First-principles data

With r2SCAN meta-GGA, we obtain for LiLaAlGe2 (P3m1) a magnetic moment of 0.00 Bohr magnetons per atom. With r2SCAN meta-GGA, we obtain for cubic Sr2Si a magnetic moment of 0.00 Bohr magnetons per atom.